Computed values

[DFT (LDA)] ZrMo₂O₈ in P-3m1, #164, Cu at the Mo position, 25% Cu substitution: net spin magnetisation per cell = 5 μB, max. atomic spin moment ms = 1.336 μB
[HISS+SOC] CoGeTe(001) in Pbca, #61, 11.0 Å thin film: theoretical band-gap energy = 1.16 eV; vs experimental value: bulk CoGeTe (orthorhombic, Pbca): band gap 0.6 eV (approximate)
[DFT-PBEsol] Sr₂TiO₃F₂(100) in P4/nmm, #129, 3.8 Å thin film: conduction band minimum below the vacuum level = 2.19 eV
[hybrid DFT (HSE06)] In₃GaS₃Se₃ in R3, #146, neutral S monovacancy, cell size N_atoms = 40: theoretical largest spacing between adjacent energy levels near the Fermi level = 0.767 eV, theoretical electronic gap between occupied and empty levels = 0.767 eV
[HSE12] Pt2Cu in C2/m, Zn substituting for Cu (next to 2 Cu and 10 Pt), 8.33% Zn: N(E) within ~0.4 eV of EF = 0.472 states/eV per atom
[DFT (r2SCAN)] sphalerite-type CdSe, Be at the Cd position, substituted fraction x = 1/16: theoretical largest spacing between adjacent energy levels near the Fermi level = 1.156 eV, theoretical electronic gap between occupied and empty levels = 1.156 eV; vs experimental value: undoped CdSe (zincblende, F-43m): band gap 1.7 eV (300 K)
[DFT-PBEsol] PdPtSb₂ in P-3m1, #164, neutral Pd antisite on the Sb site, cell size N_atoms = 36: N(E) within ~0.4 eV of EF = 0.503 states/eV per atom
[DFT (LDA)] L12 AuCu₃, Re at the Au position, substituted fraction x = 1/8 (remark: doubtful: it includes the strain energy of another functional's geometry): substitution energy E_sub = 1.84 eV